Task: estimate the r²SCAN+U result for perovskite CrPuO3.
Answer: mean atoms-in-molecules (AIM) charge on Cr 1.85 e, mean atoms-in-molecules (AIM) charge on Pu 2.12 e and mean atoms-in-molecules (AIM) charge on O -1.32 e

Q: What does r²SCAN+rVV10 give for C8H10FeN4O6S2 (space group P-1)?
A: The dE_g/dP is -21.3 meV/GPa, the calculated bandgap volume deformation potential α_V is 0.62 eV, the calculated change in the smallest direct energy gap per unit volumetric strain is 0.57 eV, the logarithmic volume derivative of the magnetic moment is -0.01 and the bulk modulus −V(∂P/∂V) is 29.0 GPa.

Task: estimate the r²SCAN+U result for cobalt hureaulite (Co5(HPO4)2(PO4)2·4H2O).
Answer: valence band edge splitting ΔE_v between spin channels 0.05 eV and spin splitting between the conduction band edges 0.03 eV

Q: What does DFT (r2SCAN) give for delafossite YCuO2 (space group R-3m)?
A: The bulk modulus B_0 is 128 GPa.

Task: estimate the DFT (r2SCAN) result for intermetallic AuInGa2 (space group No. 11).
Answer: unscreened plasma frequency 6.88 eV, Fermi-surface rms average of v_F 10.5 ×10⁵ m/s, ρλ 11.5 ×10⁻¹⁶ Ω m², plasma frequency along the direction where it is lowest 5.77 eV, ω_p,max 7.68 eV and ρ_0λ along the best axis 9.62 ×10⁻¹⁶ Ω m²

Q: What does hybrid DFT (HSE06) give for C16H15NO3S2 (space group No. 2)?
A: The calculated band gap is 3.4 eV.

Task: estimate the DFT (r2SCAN) result for Ge1 Ni1 S1 (space group No. 29).
Answer: principal component of the electric field gradient at the nickel site -1.93 ×10²¹ V/m², quadrupole asymmetry parameter for nickel 0.21, magnitude of e²qQ/h at the Ni site 7.55 MHz, highest pure quadrupole resonance frequency of nickel 3.80 MHz, principal component of the electric field gradient at the germanium site 8.74 ×10²¹ V/m² and quadrupole asymmetry parameter for germanium 0.07

Task: estimate the DFT (r2SCAN) result for intermetallic La2Pd2Ga (space group No. 12).
Answer: interband contribution to ε_2 at 3 eV 10 and interband contribution to ε_2 at 5 eV 7.3

Q: What does DFT (r2SCAN) give for the tantalum vanadium platinum nitride Ta2VPtN (space group No. 123)?
A: The interband contribution to ε_2 at 3 eV is 16 and the interband contribution to ε_2 at 5 eV is 13.

Task: estimate the DFT (r2SCAN) result for intermetallic Y5Ag2Ga2 (space group No. 64).
Answer: average volume of yttrium atoms by Bader partitioning 18.2 Å³, average volume of silver atoms by Bader partitioning 36.8 Å³ and average volume of gallium atoms by Bader partitioning 32.1 Å³

Q: What does DFT (r2SCAN) give for intermetallic EuNi5 (space group No. 191)?
A: The magnetic moment per atom is 0.7 μB per atom.

Task: estimate the DFT (r2SCAN) result for intermetallic Ni2Rh4Zn (space group No. 12).
Answer: mean atoms-in-molecules (AIM) charge on Ni 0.17 e, mean atoms-in-molecules (AIM) charge on Rh -0.20 e and mean atoms-in-molecules (AIM) charge on Zn 0.46 e

Task: estimate the DFT (r2SCAN) result for B3 Na2 O8 Sb1 (space group No. 14).
Answer: principal component of the electric field gradient at the antimony site -10.4 ×10²¹ V/m², quadrupole asymmetry parameter for antimony 0.31, magnitude of e²qQ/h at the Sb site 136 MHz and highest pure quadrupole resonance frequency of antimony 40.1 MHz

Q: What does r²SCAN+rVV10 give for Rb2NaBr3 (space group C2/c)?
A: The principal component of the electric field gradient at the rubidium site is -1.33 ×10²¹ V/m², the quadrupole asymmetry parameter for rubidium is 0.98, the magnitude of e²qQ/h at the Rb site is 4.28 MHz, the highest pure quadrupole resonance frequency of rubidium is 2.46 MHz, the principal component of the electric field gradient at the sodium site is 0.41 ×10²¹ V/m² and the quadrupole asymmetry parameter for sodium is 0.89.

Task: estimate the r²SCAN+rVV10 result for intermetallic MgZrBi2 (space group No. 123).
Answer: E_f -0.3 eV/atom

Task: estimate the DFT (r2SCAN) result for the barium platinum gallium antimonide Ba2Pt4Ga3Sb (space group No. 115).
Answer: interband contribution to ε_2 at 0.5 eV 65, interband contribution to ε_2 at 0.75 eV 42, interband contribution to ε_2 at 1 eV 30, interband contribution to ε_2 at 1.25 eV 26, interband contribution to ε_2 at 1.5 eV 28 and interband contribution to ε_2 at 2 eV 16

Task: estimate the DFT (r2SCAN) result for La10 N3 Si8 (space group No. 189).
Answer: La 5d partial density of states at the Fermi level per eV per La atom 0.33, La 4f partial density of states at the Fermi level per eV per La atom 0.060, Si 3p partial density of states at the Fermi level per eV per Si atom 0.18 and N 2p partial density of states at the Fermi level per eV per N atom 0.050

Q: What does DFT (r2SCAN) give for intermetallic ScPtCuSn (space group No. 216)?
A: The first-neighbor distance r(Pt–Sn) is 2.80 Å, the first-neighbor distance r(Sc–Cu) is 2.80 Å and the first-neighbor distance r(Sc–Pt) is 2.80 Å.

Task: estimate the DFT (r2SCAN) result for La2Pd3CuZn4 (space group P-4m2).
Answer: 3d-projected electron count per Cu site in the occupied bands 9.8, DOS-weighted average of E − E_F over occupied Cu 3d states -3.04 eV, 3d-projected electron count per Zn site in the occupied bands 10 and DOS-weighted average of E − E_F over occupied Zn 3d states -7.36 eV

Task: estimate the DFT (r2SCAN) result for intermetallic RhCu2Zn4 (space group No. 65).
Answer: density of electronic states at ε_F 0.35 per eV per atom

Task: estimate the r²SCAN+rVV10 result for C8H6O4 (space group No. 14).
Answer: first-neighbor distance r(C–H) 1.08 Å and first-neighbor distance r(C–O) 1.37 Å

Task: estimate the DFT (r2SCAN) result for ScRhIrAl (space group F-43m).
Answer: mean atomic volume 15 A^3/atom

Q: What does DFT (r2SCAN) give for the nickel platinum germanide Ni2PtGe4 (space group No. 166)?
A: The small-sphere absorption in water over the 400–700 nm range is 13 μm²/μm³ and the small-sphere absorption in water over the 700–1350 nm range is 5.6 μm²/μm³.

Task: estimate the DFT (r2SCAN) result for Ba1 Gd1 N7 Si4 (space group No. 186).
Answer: 5p-projected electron count per Ba site in the occupied bands 5.9, barycentre of the filled part of the Ba 5p band referenced to the valence band edge E_v -11.51 eV, 5d-projected electron count per Gd site in the occupied bands 1.4, barycentre of the filled part of the Gd 5d band referenced to the valence band edge E_v -3.11 eV, 4f-projected electron count per Gd site in the occupied bands 7.1 and barycentre of the filled part of the Gd 4f band referenced to the valence band edge E_v -2.76 eV

Q: What does r²SCAN + SOC give for Ba2Y2O5 (space group C2/m)?
A: The hole-band spin splitting is 0.00 meV, the valence-band linear Rashba/Dresselhaus spin-splitting coefficient is 0.00 eV Å, the spin splitting Δ_CB is 0.00 meV and the conduction band spin splitting parameter α_c is 0.00 eV Å.

Q: What does DFT (r2SCAN) give for Hf3Co2Cu (space group Cmmm)?
A: The principal component of the electric field gradient at the cobalt site is -0.27 ×10²¹ V/m², the quadrupole asymmetry parameter for cobalt is 0.59, the magnitude of e²qQ/h at the Co site is 2.75 MHz, the highest pure quadrupole resonance frequency of cobalt is 0.567 MHz and the principal component of the electric field gradient at the copper site is 0.04 ×10²¹ V/m².

Task: estimate the DFT (r2SCAN) result for CaSnF6 (space group R-3).
Answer: in-plane (ab) hole effective mass 16 m0 and hole effective mass along [001] 15 m0

Q: What does r²SCAN+rVV10 give for C12H12O6P2Pb (space group No. 15)?
A: The electron effective mass is 8.70 m0.

Q: What does DFT (r2SCAN) give for the potassium thorium molybdenum oxide K2ThMo3O12 (space group No. 15)?
A: The magnitude of e²qQ/h at the Th site is 870 MHz and the highest pure quadrupole resonance frequency of thorium is 256 MHz.

Task: estimate the r²SCAN+rVV10 result for Br6 Hg7 P4 Sn1 (space group No. 198).
Answer: E_f -0.4 eV/atom

Task: estimate the DFT (r2SCAN) result for Mn2Bi3 (space group R-3c).
Answer: magnetic moment per atom 1.4 μB per atom

Q: What does r²SCAN+rVV10 give for As1 La6 P5 (space group No. 12)?
A: The first-neighbor distance r(La–P) is 3.01 Å and the first-neighbor distance r(La–As) is 3.06 Å.